[AFQMC on cohesion (against r²SCAN+rVV10)] tetragonal CsScO₂ (space group P4/nmm, tetragonal): change in cohesive energy on going from DFT to auxiliary-field QMC = -0.22 eV/atom